Simulation summary

Q: What does HSE06 hybrid DFT give for Sc2GeP (Cmcm)?
A: The formation energy is -1.27 eV/atom.

Q: What does r2SCAN meta-GGA give for MoTiB (#63)?
A: The formation energy is -0.64 eV/atom.

Q: What does PBE0 give for scheelite-type calcium molybdate (#88)?
A: The formation energy is -2.56 eV/atom.
In the lab, it shows a formation enthalpy of -1544.6 kJ/mol (298 K).

Task: estimate the r2SCAN+rVV10 result for Tl2Li2GeTe4 (#42).
Answer: formation energy -0.54 eV/atom

Q: What does r2SCAN+rVV10 give for GaMgCuSe3 (#8)?
A: The formation energy is -0.82 eV/atom.

Q: What does r2SCAN meta-GGA give for ordered GeSe0.5S0.5 (#11)?
A: The formation energy is -0.18 eV/atom.

Task: estimate the r2SCAN meta-GGA result for MgTa2O6 (magnesium tantalate) (#136).
Answer: formation energy -3.13 eV/atom

Q: What does r2SCAN+rVV10 give for Nd3NSe3 (#62)?
A: The formation energy is -2.11 eV/atom.

Q: What does r2SCAN+D4 give for Bi4SiTe7 (P-3m1)?
A: The formation energy is -0.17 eV/atom.

Q: What does r2SCAN+rVV10 give for B2 CoFe (#221)?
A: The formation energy is -0.22 eV/atom.

Task: estimate the r2SCAN meta-GGA result for Ir4Si5 (P21/m).
Answer: formation energy -0.72 eV/atom

Task: estimate the r2SCAN meta-GGA result for Ti3Pb2O8 (#8).
Answer: formation energy -2.68 eV/atom

Task: estimate the r2SCAN meta-GGA result for CdAuCe (#189).
Answer: formation energy -0.67 eV/atom

Task: estimate the r2SCAN meta-GGA result for Nb3InN4 (#221).
Answer: formation energy -0.58 eV/atom

Q: What does r2SCAN+rVV10 give for MnZrSi (#62)?
A: The formation energy is -0.79 eV/atom.

Q: What does r2SCAN meta-GGA give for TiMgN2 (#166)?
A: The formation energy is -1.56 eV/atom.

Task: estimate the HSE06+D3 result for WS2 (tungsten disulfide) (#194).
Answer: formation energy -0.91 eV/atom
In experiments on WS2 (P63/mmc), the formation enthalpy is -259.41 kJ/mol (298 K).

Q: What does r2SCAN meta-GGA give for double perovskite LuBa2SbO6?
A: The formation energy is -2.95 eV/atom.

Task: estimate the HSE06 hybrid DFT result for Ca(N3)2 (calcium azide) (#70).
Answer: formation energy -0.06 eV/atom
As measured, it has a formation enthalpy of 14 kJ/mol (orthorhombic).

Task: estimate the r2SCAN meta-GGA result for BaGa2B2O7 (Cmcm).
Answer: formation energy -2.57 eV/atom

Task: estimate the r2SCAN meta-GGA result for GaTm4S2 (#63).
Answer: formation energy -1.51 eV/atom

Task: estimate the r2SCAN meta-GGA result for CdPdSm (#189).
Answer: formation energy -0.73 eV/atom

Task: estimate the r2SCAN meta-GGA result for ordered Hf0.25Zr0.75C (#166).
Answer: formation energy -1.02 eV/atom

Task: estimate the r2SCAN meta-GGA result for Na3Cu2GaO6 (C2/m).
Answer: formation energy -1.40 eV/atom

Task: estimate the r2SCAN meta-GGA result for Y2(CN2)3 (yttrium carbodiimide) (#167).
Answer: formation energy -0.93 eV/atom

Q: What does r2SCAN+U give for MnMgBi2O6 (#14)?
A: The formation energy is -1.87 eV/atom.

Task: estimate the r2SCAN meta-GGA result for PdSe2 (palladium diselenide) (#15).
Answer: formation energy -0.32 eV/atom

Q: What does r2SCAN+U give for NiMgP4O12 (#15)?
A: The formation energy is -2.46 eV/atom.

Q: What does r2SCAN+rVV10 give for HgAg2Se2 (#12)?
A: The formation energy is -0.15 eV/atom.

Q: What does r2SCAN meta-GGA give for Ni2ZnO4 (#141)?
A: The formation energy is -1.27 eV/atom.

Task: estimate the r2SCAN+U result for pseudobrookite TiSc2O5.
Answer: formation energy -3.70 eV/atom

Q: What does r2SCAN meta-GGA give for FeMoTa4 (#164)?
A: The formation energy is 0.06 eV/atom.